First-principles data

Q: What does r2SCAN ΔSCF on r2SCAN+rVV10 geometries give for a Cl atom (bonded to Nb) of intact adsorbed NbCl5 on bare Ir(111) surface (0.98 nm⁻² coverage) (remark: not checked against measurements)?
A: The initial-state part of the Cl 2p3/2 shift (relative to Cl bonded to Nb in gaseous NbCl5, a mean over 5 such atoms, after adding the adsorbate-free surface's work function) is -0.66 eV.